Simulation summary

Calculations on Ir4As4Se3S in R3 with r2SCAN yield a formation energy of -0.63 eV/atom.

With SevenNet-0 (machine-learned potential), we obtain for tetragonal Mo-Al compound MoAl4 in I4/m (remark: doubtful: it relaxed to a cell whose proportions differ from the given one's by over 8%) a formation energy of -0.33 eV/atom.

Calculations on Hg3Te2Cl2 in I213 with PBEsol yield a formation energy of -0.42 eV/atom.

With r2SCAN, we obtain for orthorhombic TiVW2N4 (titanium vanadium tungsten nitride) in Pmm2 a formation energy of -0.93 eV/atom.

Calculations on tetragonal Ag-La-Sn compound AgLaSn in P4/nmm with PBEsol yield a formation energy of -0.64 eV/atom.

With r2SCAN+rVV10, we obtain for VWS2Se2 in Cm a formation energy of -0.86 eV/atom.

Calculations on rhombohedral CdZn3SiO6 in R3m with PBEsol yield a formation energy of -1.43 eV/atom.

With r2SCAN, we obtain for rhombohedral Ti2GaN (titanium gallium nitride) in R-3m a formation energy of -1.28 eV/atom.

Calculations on tetragonal TiNb2Si2 (titanium niobium silicide) in P4/mbm with PBEsol yield a formation energy of -0.83 eV/atom.

With LDA, we obtain for Sn2In2Te5 in Cm a formation energy of -0.22 eV/atom.

With SevenNet-l3i5 (machine-learned potential), we obtain for hexagonal Ta-W compound Ta4W3 in P6/mmm a formation energy of -0.03 eV/atom.

With PET-MAD-S 1.6 (machine-learned potential), we obtain for Mg2ZnSSe2 in P3m1 a formation energy of -1.30 eV/atom.